First-principles data

1. (2×1) Ge(100) with one hydrogen atom chemisorbed on each atom of the surface dimers, etch step (*Ge)2(*GeH)GeH + NF2(g) → (*Ge)2(*GeH)Ge• + NHF2(g) (NF2• taking H), 1.28 nm² cell: transition-state theory on rev-vdW-DF2//r²SCAN+rVV10 (remark: r2SCAN+rVV10 missed its lab check on barriers; semilocal DFT tends to lower or remove radicals' barriers) log10 of the rate of crossing the barrier in s⁻¹ (from the gas at 1 Torr, per free site, 25 °C) 2.6, log10 of the rate of crossing the barrier in s⁻¹ (from the gas at 1 Torr, per free site, 250 °C) 2.6, log10 of the rate of crossing the barrier in s⁻¹ (from the gas at 1 Torr, per free site, 600 °C) 2.8, log10 of the rate constant of crossing the barrier in s⁻¹ (from the adsorbed state, 25 °C) 10.8
2. bare α-quartz SiO2(0001), closed by siloxane bridges, etch step (*O)2SiF2 + HCl(g) → (*O)SiClF2 + *OH (HCl breaking the Si-O back bond; once the site has reacted with 2 HF), 1.44 nm² cell: transition-state theory on HSE06-D3(BJ)//r²SCAN+rVV10 (remark: r2SCAN+rVV10 missed its lab check on barriers) log10 of the rate of crossing the barrier in s⁻¹ (from the gas at 1 Torr, per free site, 25 °C) -15.1, log10 of the rate of crossing the barrier in s⁻¹ (from the gas at 1 Torr, per free site, 250 °C) -7.7, log10 of the rate of crossing the barrier in s⁻¹ (from the gas at 1 Torr, per free site, 600 °C) -3.7, log10 of the rate constant of crossing the barrier in s⁻¹ (from the adsorbed state, 25 °C) -9.6, log10 of the rate constant of crossing the barrier in s⁻¹ (from the adsorbed state, 250 °C) -0.8
3. (2×1) dimer reconstruction of silicon (100) bearing one chemisorbed hydrogen atom on each dimer atom, reaction Si-H* + InCp → Si-In* + CpH (ligand exchange on a hydrogen-ended surface), 1.18 nm² cell: transition-state theory on RPBE//r²SCAN+rVV10 (remark: not checked against measurements) log10 of the rate of crossing the barrier in s⁻¹ (from the gas at 1 Torr, per free site, 100 °C) -19.8, log10 of the rate of crossing the barrier in s⁻¹ (from the gas at 1 Torr, per free site, 200 °C) -15.1, log10 of the rate of crossing the barrier in s⁻¹ (from the gas at 1 Torr, per free site, 300 °C) -12.1, log10 of the rate of crossing the barrier in s⁻¹ (from the gas at 1 Torr, per free site, 400 °C) -9.9
4. (110) face of GaP, otherwise bare, reaction PH3(g) + CH3* → PH2* + CH4(g) (exchange with a surface group; the molecule's H atom bonds to the surface group's C atom, and the rest of the molecule stays on the surface) at a surface Ga atom, a neighbouring P bears H, 1.25 nm² cell: transition-state theory on HSE06-D3(BJ)//r²SCAN+rVV10 (remark: not checked against measurements) log10 of the rate of crossing the barrier in s⁻¹ (from the gas at 1 Torr, per free site, 400 °C) 0.5, log10 of the rate of crossing the barrier in s⁻¹ (from the gas at 1 Torr, per free site, 550 °C) 0.7, log10 of the rate of crossing the barrier in s⁻¹ (from the gas at 1 Torr, per free site, 700 °C) 0.9, log10 of the rate constant of crossing the barrier in s⁻¹ (from the adsorbed state, 400 °C) 3.6, log10 of the rate constant of crossing the barrier in s⁻¹ (from the adsorbed state, 550 °C) 5.1, log10 of the rate constant of crossing the barrier in s⁻¹ (from the adsorbed state, 700 °C) 6.1